Calculations on WTaCSe2 in #156 with rVV10 yield a density of states within about 0.2 eV of the Fermi level of 0.389 states/eV per atom, a shear modulus (Hill average) of 41.57 GPa, a Young's modulus (Hill average) of 104.4 GPa, an elastic constant C11 of 214.8 GPa, an elastic constant C12 of 62.38 GPa and an elastic constant C13 of 25.92 GPa.
With PBEsol+SOC, we obtain for MnKS2 in #119 (remark: not the ground state) a density of states within about 0.2 eV of the Fermi level of 0.397 states/eV per atom, a largest spin moment on one atom of 3.533 μB and a largest orbital moment on one atom, in size of 0.004 μB.
Calculations on Rh2BaGeAs in #107 (+3% equibiaxial strain in (001), other strain components zero) with vdW-DF2 yield a density of states within about 0.2 eV of the Fermi level of 0.762 states/eV per atom, an energy relative to the unstrained cell of 18.28 meV/atom and a mean in-plane stress, positive in tension of 3.634 GPa.
Calculations on WS in #109 (in the unit cell of NbS) with r2SCAN+SOC yield a density of states within about 0.2 eV of the Fermi level of 0.767 states/eV per atom and a mean Fermi velocity of 3.834 10⁵ m/s.
With rMS-RPBEl, we obtain for MoBaSbO6 in #149 a density of states within about 0.2 eV of the Fermi level of 0.272 states/eV per atom.
With optB88-vdW, we obtain for Y2Ir2In in Immm a density of states within about 0.2 eV of the Fermi level of 0.684 states/eV per atom.
With PBEsol+SOC, we obtain for Mo3RhPt2 in P4/mmm (on the lattice of Ta3RhPt2) a density of states within about 0.2 eV of the Fermi level of 0.927 states/eV per atom.
With HSE, we obtain for ZnIr2Zr in #123 (under biaxial strain of -1.5% in the (110) plane) a density of states within about 0.2 eV of the Fermi level of 0.133 states/eV per atom, an energy relative to the unstrained cell of 9.076 meV/atom and a mean in-plane stress, positive in tension of -6.458 GPa.
Calculations on PtRh2W3 in #123 with HSE yield a density of states within about 0.2 eV of the Fermi level of 0.347 states/eV per atom, a shear modulus (Hill average) of 184.1 GPa, a Young's modulus (Hill average) of 465.7 GPa, an elastic constant C11 of 706.2 GPa, an elastic constant C12 of 85.56 GPa and an elastic constant C13 of 206.1 GPa.
Calculations on Ga2Pd2ScY in #164 with MGGAC yield a density of states within about 0.2 eV of the Fermi level of 0.541 states/eV per atom.
Calculations on Ru3W in #194 with HISS+SOC yield a density of states within about 0.2 eV of the Fermi level of 0.879 states/eV per atom.
Calculations on Ru4NiCo in #123 with BLYP yield a density of states within about 0.2 eV of the Fermi level of 1.182 states/eV per atom.